First-principles data

monoclinic HfO2 (space group P21/c), Lu on Hf's site next to a vacancy of O, charge 0, spin 1/2, on the O site with 3 Hf at a mean 2.08 Å, about C1 symmetry, nucleus: Hf with 6 O at 2.03 to 2.22 Å, with the most spin by DD-PBE0 on HSE06 geometries → atomic spin population (Voronoi partitioning) 0.288 electrons
HfZrO4 (space group Pc), W_Hf–F_O, polar orthorhombic phase, Hf and Zr in alternate (001) planes, charge +1, spin 1, on the O site with 2 Hf and 1 Zr at a mean 2.11 Å, about C1 symmetry, nucleus: W with 6 O at 2.02 to 2.22 Å and 1 F at 2.14 Å, part of the defect and with the most spin by PBEsol on HSE06 geometries → atomic spin population (Voronoi partitioning) 1.403 electrons